Experimentally, EuF3 (Pnma) has a formation enthalpy of -1619 kJ/mol. When EuF3 (europium(III) fluoride) in No. 176 is calculated with r2SCAN, the energy of formation is -3.97 eV per atom.
When the cesium silver indium chloride double perovskite(111) surface is calculated with r²SCAN+rVV10, the surface energy is 0.33 J/m².
We ran r²SCAN+rVV10 on TlAlSi2As4 in No. 46 and found that its net moment is 0.00 μB per atom.
We ran r2SCAN on BaYS2 in Fd-3m and found that its volume is 26.0 Å³ per atom.